DFT results

When an extra Au atom in amorphous SiO2 (charge +1, mean over cells' lowest sites) is calculated with DFT-r2SCAN (remark: a learned potential made the glass), the Bader charge of Au is 0.58 e and the total spin moment M_tot is 0.0 Bohr magnetons.
We ran DFT-HSE06 on O interstitial near SiO2 on both polar faces of Al0.25Ga0.75N (0.3 Å into the amorphous SiO2 from interface 2, the N face, (000-1), of Al0.25Ga0.75N against SiO2, bonded to 1 Ga + 1 O + 1 Si at charge +2, bonded to 1 Ga + 1 Si at charge -2) (remark: one site in one model; the defect moves or rebonds away from this site) and found that its total spin magnetic moment (q = +2) is 0.00 Bohr magnetons, its d(O–O), shortest bond of the O atom, q = +2 is 1.459 angstrom and its Q(O) from IAO analysis, charge state +2 is -0.38 e.
We ran HSE06 on r2SCAN geometries on an O atom (bonded to 1 Ga and 2 Zn at 1.84 to 1.99 Å) in amorphous oxide with a metal composition of In:Ga:Zn = 2:1:2 (pristine, quenched model 6) (remark: such values missed their lab check; a learned potential made the glass) and found that its C_Q(¹⁷O) is 3.92 MHz.
When a palladium-on-hafnium substitution in HfZrO4 (hafnium zirconate) (P21) (ordered phase of the alloy) is calculated with DFT-r2SCAN (remark: the spin is unsure), the local magnetic moment on the Pd atom in charge state -1, within its PAW sphere is 0.62 Bohr magnetons and the local magnetic moment on the Pd atom in charge state -3, within its PAW sphere is 0.78 Bohr magnetons.
When the conversion of one adsorbed H2O2 to 2 adsorbed OH species on the iridium (111) surface precovered by PF3 at an areal density of 2.9 per nm² (1.03 nm² of surface per periodic cell) is calculated with r2SCAN+rVV10//rev-vdW-DF2 (remark: the same calculation in rev-vdW-DF2 missed its lab check on clean surfaces' barriers), the intrinsic activation energy of the surface step, from the adsorbed reactant is 0.12 eV, the activation barrier for the back reaction starting from separately adsorbed products is 2.75 eV and the change in transition-state energy from the clean surface, with both energies relative to the gas is 0.00 eV.
We ran r2SCAN+rVV10 on wz-ZnO:Na,Al with 8.33% Na and 8.33% Al as percentages of all cation sites (zero stress, single Zn40Na4Al4O48 SQS, lowest-energy unconstrained switching path found, 48 f.u. reversed) (remark: not checked against measurements) and found that its polarization reversal barrier is 52.9 meV per formula unit.
When an ordered monolayer of the phosphonic acid C12H24F3O3P (R-PO(OH)2 → RPO3H* + ½ H2, R = 12,12,12-trifluorododecyl) on clean Pt(111) (4.28 molecules per square nanometre, with 2 in the computational cell) is calculated with r2SCAN+rVV10 on rev-vdW-DF2 geometries (remark: this kind of calculation missed its lab check; such changes were mostly too negative), the coating-induced work function change is -0.15 eV.
When the reaction CCHCHCCHC* → CHCCHCHC* + C* on Mo/Si-terminated tetragonal MoSi2(110) is calculated with optB88-vdW//rev-vdW-DF2 (remark: not checked against measurements), the reaction energy E_rxn, non-interacting separate adsorbates is 0.20 eV.
When an N atom (in C8H24N4Ta; bonded to 2 C and Ta; N-C 1.45 Å, N-Ta 1.97 Å; one of 3 alike) of the adsorbed product of the step Ge-H* + Ta(NMe2)5 → Ge-Ta(NMe2)4* + HNMe2 on Ge(100)-(2×1) with the dangling bond of every dimer atom saturated by one H (surface coverage 0.78 nm⁻²) is calculated with r2SCAN+rVV10 (remark: the product may have lower forms), the vertical distance above the highest heavy atom of the adsorbate-free surface is 2.8 angstrom.
We ran DFT-PBEsol on the band of the C-C stretch of CH2 bonded to C and Si (mixed with the C-C stretch of CH3 bonded to C; rock of CH3 bonded to C; the lower in wavenumber of 2 such; one mode per cell) at the reacting site after the step O-H* + Si(nPr)Cl3 → O-Si(nPr)Cl2* + HCl on hydroxylated m-HfO2(-111) with 2.3 terminal and 2.3 bridging OH groups per nm² (cell covering 1.3 square nanometres) (remark: such values missed their lab check in r2SCAN+rVV10; the product may have lower forms) and found that its harmonic normal-mode frequency is 892 cm^-1.
When interstitial Mg in Zn4SeS3 (P-43m) (an ordered alloy) is calculated with DD-RSH-CAM (remark: a lower state may be missing; the guest may have taken a host atom's site; this method missed its lab check), the (2+/0) charge transition level above the VBM is 3.10 eV and the (2+/0) charge transition level below the CBM is 0.61 eV.
When dissolved La in TaN (P-6m2) (rich limits set by the pure elements or spontaneous vacancies, ignoring other compounds) is calculated with optB86b-vdW on r2SCAN geometries (remark: the same calculation in r2SCAN missed its lab check; a structure wasn't relaxed in its final electronic state; may not be converged with the cell's size; this route is in doubt), the activation energy for Ta-vacancy-mediated diffusion at equilibrium under Ta-rich conditions, referenced to the most stable site is 6.02 eV and the activation energy for Ta-vacancy-mediated diffusion at equilibrium under N-rich conditions, referenced to the most stable site is 3.35 eV.
We ran ωB97M-V/SMD//B3LYP-D4 on hydrolytic Si–F scission in Si(OH)3-F by H3O⁺ under acidic aqueous conditions (cluster-continuum, 1 added explicit waters, etchant at 1 M, addition–elimination via an adduct) (remark: this method missed its lab check; with so few waters the separated reactants lie too high, so the etchant seems too reactive) and found that its ΔE_elec of the reactant complex vs. separated reactants is -30.6 kJ/mol, its TS1 electronic energy relative to the free reactants (Si-O bond forms) is 5.8 kJ/mol, its electronic energy of the adduct intermediate relative to the separated reactants is -4.8 kJ/mol, its electronic energy of TS2 (Si-F bond cleavage and H transfer) relative to the separated reactants is 57.9 kJ/mol and its product complex (PC) electronic energy relative to infinitely separated reactants is 15.5 kJ/mol.
We ran DFT-PBEsol on a cluster of 4 Zn atoms on a MoS2 monolayer (before reaction with the surface) (remark: the same calculation in r2SCAN+rVV10 missed its lab check) and found that its ΔE(upright or heaped − flat-lying) is -0.11 eV.
When the initial complex formed between MoCl4 and H2O2 in the gas phase before protolytic cleavage to Mo(OOH)Cl3 and HCl (spin triplet) is calculated with r2SCAN-D4//ωB97X-D3(BJ) (remark: not checked against measurements), the enthalpy relative to the separated reactants at 298 K is -59.8 kJ/mol.
When reaction of adsorbed Ru(acac)2 with adsorbed O to Ru(acac)* + CH3C(O)2CHC(CH3)O* on Ru(10-11) (acac: acetylacetonate) is calculated with optB88-vdW//rev-vdW-DF2 (remark: the same calculation in rev-vdW-DF2 missed its lab check; the path may rise further; a much lower path may exist; only an estimate, as no saddle converged), the activation energy E_a (reference: reactants adsorbed separately) is 2.19 eV.